Formula & Functional & Remark & Thermodynamic threshold energy at 0 K [eV] \\
\hline
dissociative ionization of gas-phase GeCl$_3$(NSi$_2$H$_6$) by electron impact to give GeCl$_2$(NSi$_2$H$_6$)⁺ + Cl + 2e⁻ & r2SCAN-D4//ωB97X-D3(BJ) & not checked against measurements & 11.43 \\
gas-phase dissociative electron attachment e⁻ + AsH2(OiPr) → AsH2 + OiPr⁻ & r2SCAN-D4//ωB97X-D3(BJ) & not checked against measurements & 0.97 \\
gas-phase dissociative electron attachment e⁻ + Ru(allyl)I → Ru(allyl)⁻ + I & ωB97M-V//ωB97X-D3(BJ) & not checked against measurements; a ground state's spin is unsure; spin-contaminated; lacks the spin-orbit correction & 2.87 \\
the gas-phase dissociative electron attachment e⁻ + ClOF → ClF⁻ + O & r2SCAN-D4//ωB97X-D3(BJ) & not checked against measurements & -0.63 \\